Formula	Symmetry	System	Method	Remark	Surface energy [J m-2]
layered antiperovskite Na4OI2(100)	-	4.6 Å slab	r2SCAN+D4	-	0.3
CoPTe(110)	P21/c	12.2 Å slab	BLYP	doubtful: it includes the strain energy of another functional's geometry	0.6
Cd4ZnS3Se2(010)	Cm	8.2 Å slab	DFT (r2SCAN)	-	0.4
CdHgZnS3(100)	P21	18.1 Å slab	DFT (r2SCAN)	-	0.3